Calculations on O on N's site next to interstitial H in BN (F-43m) (charge 0, C3v symmetry) with PBEsol at r²SCAN's lattice yield a H-B bond distance at the defect site of 1.139 Å and an average O–B bond length over 3 bonds to the defect O of 1.549 Å.